compound & symmetry & system & theory & remark & energy of formation [eV] \\
\hline
Zr$_{3}$Hf$_{3}$N$_{8}$ & Imm2, #44 & neutral missing hafnium atom (v$_{Hf}$) (6-fold site), 28-atom cell, from the pure elements & BLYP & doubtful: it includes the strain energy of another functional's geometry & 10.5 \\
silicon phosphide (SiP) & - & neutral missing phosphorus atom (v$_{P}$) (site 1 of 3) in a sheet, 36-atom cell, Si-rich & PBE+D3(BJ) & doubtful: it includes the strain energy of another functional's geometry & 2.8 \\
A15 V$_{3}$Ir & - & neutral antisite vanadium on the iridium sublattice, 32-atom cell, V-rich & GGA-PBEsol & - & -0.3 \\
W$_{2}$Mo$_{2}$SSe$_{7}$ & P3m1, #156 & neutral antisite selenium on the molybdenum sublattice (Se$_{Mo}$) (site 2 of 2), 36-atom cell, from the pure elements & PET-OMat-S+D3(BJ) (machine-learned potential) & - & 4.6 \\
boron nitride (BN) & I-4m2, #119 & neutral missing boron atom (v$_{B}$), under -2% of biaxial strain in the (001) plane, 32-atom cell, N-rich & LDA & doubtful: it includes the strain energy of another functional's geometry & 5.4 \\
Ti$_{3}$VO$_{8}$ & Cmmm, #65 & neutral missing oxygen atom (Va$_{O}$) (site 2 of 3), 24-atom cell, from the pure elements & GGA-PBEsol & - & 4.4 \\
Al4GeSiS10 & Pmn21 & neutral S vacancy (site 4 of 8), 32-atom cell, from the pure elements & GGA-PBE & - & 0.7 \\
AuCuSnBi & P3m1, #156 & neutral missing copper atom (v$_{Cu}$), 36-atom cell, from the pure elements & GGA-PBE & - & 0.0 \\
Al$_{5}$GaNP$_{2}$As$_{3}$ & Cm, #8 & neutral missing arsenic atom (v$_{As}$) (site 1 of 3), 36-atom cell, from the pure elements & LDA & - & 2.5 \\
Ti$_{2}$Pt$_{3}$Se$_{10}$ & P-3m1, #164 & neutral antisite platinum on the titanium sublattice (Pt$_{Ti}$), 45-atom cell, from the pure elements & PBE+D3(BJ) & - & 2.8 \\
PdSe2 & Pbca & neutral Se interstitial, 24-atom cell, Se-rich & r2SCAN+rVV10 & - & 3.3 \\
Ga$_{2}$CO & P3m1, #156 & neutral gallium self-interstitial (Ga$_{i}$), 36-atom cell, from the pure elements & GGA-PBE & - & 2.0 \\